crystal; symmetry; functional; result
hexagonal Ga1 Nb1 Ni2; #194; r2SCAN; atomic volume 13 Å3/atom
triclinic F6 Ga1 Ti1; #2; r²SCAN+U, with HSE06's ε∞; "maximum zone-center phonon frequency with LO-TO splitting 691 1/cm; birefringence Δn at zero frequency 0.374"